compound & system & theory & remark & result \\
\hline
an O vacancy near the interface of amorphous ZrO2 on amorphous SiO2 & 1.4 Å into the amorphous SiO2 from interface 2, at a site bonded to 2 Si + 1 Zr & r2SCAN & one site in one model; one charge is only metastable; not converged with the cell's size; the same calculation in HSE06 missed its lab check & 0/-1 trap level above the valence band edge of amorphous ZrO$_{2}$ 4.32 eV \\
O-vacancy defect near the interface of an amorphous ZrO$_{2}$ film on amorphous Al$_{2}$O$_{3}$ & 0.6 Å into the amorphous ZrO2 from interface 1 & TASK & one site in one model; the same calculation in HSE06 missed its lab check & +1/0 trap level above the valence band edge of amorphous ZrO$_{2}$ 3.56 eV \\